Simulation summary

With MACE-MPA-0 (machine-learned potential), we obtain for ordered ZrPtSi1.5Ge0.5 (Pmm2) a G_VRH of 57.59 GPa, a Hill-averaged Young's modulus of 149.8 GPa, a maximum zone-centre vibrational frequency of the computational cell of 329.1 cm-1, a Poisson's ratio from the Hill-averaged bulk and shear moduli of 0.300, a v_L (polycrystal) of 4.750 km s⁻¹ and a transverse elastic wave velocity in the polycrystal of 2.537 km s⁻¹.
Calculations on Cu2InAlO4 (C2/m) with SevenNet-0 (machine-learned potential) yield a G_VRH of 46.89 GPa, a Hill-averaged Young's modulus of 126.5 GPa and a Poisson's ratio from the Hill-averaged bulk and shear moduli of 0.349.
Calculations on Pt2Ni3Cu (P2/m) with PET-OMat-S (machine-learned potential) yield a G_VRH of 83.80 GPa and a Hill-averaged Young's modulus of 220.5 GPa.
With PET-MAD-S 1.6 (machine-learned potential), we obtain for AgCuAl2 (Imm2) a G_VRH of 41.10 GPa, a Hill-averaged Young's modulus of 108.2 GPa, a Poisson's ratio from the Hill-averaged bulk and shear moduli of 0.317, a v_L (polycrystal) of 4.955 km s⁻¹, a transverse elastic wave velocity in the polycrystal of 2.567 km s⁻¹ and a Debye temperature from elastic wave velocities of 346.9 K.
With DFT-PBEsol, we obtain for ordered Ge0.5Si0.5O2 (Pmmm) a G_VRH of 165.2 GPa and a Hill-averaged Young's modulus of 409.2 GPa.
Calculations on ordered Mg0.75Cd0.25O (Pm-3m) with DFT-PBE yield a G_VRH of 84.00 GPa, a Hill-averaged Young's modulus of 210.8 GPa, a mixing energy relative to CdO and MgO in the Fm-3m structure of 133.5 meV atom⁻¹, a Poisson's ratio from the Hill-averaged bulk and shear moduli of 0.255, a v_L (polycrystal) of 7.351 km s⁻¹ and a transverse elastic wave velocity in the polycrystal of 4.216 km s⁻¹.
Calculations on Nb8CN7 (P-3m1) with SevenNet-0 (machine-learned potential) yield a G_VRH of 97.43 GPa, a Hill-averaged Young's modulus of 264.3 GPa, a maximum zone-centre vibrational frequency of the computational cell of 659.8 cm-1, a mixing energy relative to NbN and NbC in the P63/mmc structure of -14.87 meV atom⁻¹, a Poisson's ratio from the Hill-averaged bulk and shear moduli of 0.356 and a v_L (polycrystal) of 7.366 km s⁻¹.
With DFT-PBEsol, we obtain for ordered InP0.5As0.5 (P3m1) a G_VRH of 28.13 GPa, a Hill-averaged Young's modulus of 72.93 GPa, a single-crystal elastic constant C11 of 101.4 GPa, a single-crystal elastic constant C12 of 44.83 GPa, a single-crystal elastic constant C13 of 32.12 GPa and a single-crystal elastic constant C33 of 116.0 GPa.